{"formula": "F4Li2Sr", "sg": "No. 97", "xc": "DFT (r2SCAN)", "magnetic moment [μB per atom]": 0.0}
{"formula": "LaCo8Br", "sg": "P-3", "xc": "DFT (r2SCAN)", "remark": "the magnetic order is undecided", "magnetic moment [μB per atom]": 1.4}
{"formula": "BaFFeO2", "sg": "No. 123", "xc": "DFT (r2SCAN)", "magnetic moment [μB per atom]": 0.0}
{"formula": "MnNi3Ga", "sg": "I4mm", "xc": "DFT (r2SCAN)", "magnetic moment [μB per atom]": 1.0}
{"formula": "Co5Si2", "sg": "No. 166", "xc": "DFT-PBE", "magnetic moment [μB per atom]": 0.8}
{"formula": "B2O5RaSr", "sg": "No. 125", "xc": "DFT (r2SCAN)", "magnetic moment [μB per atom]": 0.0}
{"formula": "BaCaO4Si", "sg": "No. 82", "xc": "DFT (r2SCAN)", "magnetic moment [μB per atom]": 0.0}
{"formula": "Cl6Cs2Mn", "sg": "No. 225", "xc": "r2SCAN+U+rVV10", "magnetic moment [μB per atom]": 0.0}